Simulation summary

When hexagonal-diamond Ge (-3% biaxial strain in the (0001) plane) is calculated with GFN1-xTB (tight binding), the calculated band gap is 0.0 eV.